DFT results

Ag2Ge3 (space group #194) by PET-OMAD-S (machine-learned potential) → volume per atom 19.4 Å³/atom
Yb2CN2Cl2 (space group #12) by PBEsol → speed of sound (shear waves, polycrystal) 2.093 km/s, Debye characteristic temperature from elastic data 272.1 K
Zr2PdLi3Al2 (space group P3m1) by MACE-MPA-0 (machine-learned potential) (remark: without LO-TO splitting) → highest optical phonon frequency at Γ 472 cm-1
SbAs3Te6 (space group #11), +1.2% (001) biaxial strain by TM → orientationally averaged effective hole mass (harmonic average) 0.396 m0
BaMg6Cu2Au2 (space group #38) by PET-OMAD-S (machine-learned potential) → Hill-averaged shear modulus G_H 22.77 GPa, Young's modulus E in the Hill approximation 59.70 GPa, Hill-averaged Poisson ratio 0.311, longitudinal sound velocity v_l (polycrystalline) 3.757 km/s, speed of sound (shear waves, polycrystal) 1.968 km/s, Debye characteristic temperature from elastic data 238.9 K
BaSrSn2Cl12 (space group #166) by PBEsol → formation enthalpy -1.56 eV atom⁻¹
Sc2AuAl (space group #123) by PET-MAD-S 1.6 (machine-learned potential) → Hill-averaged shear modulus G_H 37.50 GPa, Young's modulus E in the Hill approximation 98.30 GPa, C11 119.8 GPa, C12 71.50 GPa, C13 76.37 GPa, C33 95.62 GPa
Ca2Ir3Si (space group #166) by MACE-MPA-0 (machine-learned potential) → bulk modulus 148 GPa
V3PO7 (space group R3m), spins parallel by PBE0 → magnetic moment 0.55 μ_B/atom
Y2Pt10Al3Ga (space group Amm2) by PBEsol → volume per atom 15.6 Å³/atom
HfSiC2 (space group #156) by PBEsol → volume per atom 13.0 Å³/atom
Ba6MgPbO2 (space group #225), +1% (001) biaxial strain by r2SCAN+rVV10 → calculated VBM–CBM gap 0.00 eV